We ran GGA-PBEsol on a single Ti adatom on the Pd(111) surface and found that its nearest-neighbor Pd distance at the lowest-energy site is 2.25 Å, its adatom z coordinate at its ground-state site, with the clean surface's topmost atom at z = 0 is 1.50 Å, its QTAIM (Bader) charge at the minimum-energy site is 1.24 e, its abs(μ_spin) on the adatom (Hirshfeld, lowest site) is 0.00 Bohr magnetons and its E_hcp − E_fcc is -0.075 eV.